Simulation summary

Q: What does PET-OMAD-S (machine-learned potential) give for scandium aluminum nitride (ScAlN<sub>2</sub>) [R-3m] (external pressure of 5 GPa)?
A: The mean atomic volume is 9.5 Å³ per atom.

Task: estimate the PET-MAD-S 1.6+D3(BJ) (machine-learned potential) result for LT-TiPtGe (uniaxially strained by -1% along [111]).
Answer: mean atomic volume 17.2 Å³ per atom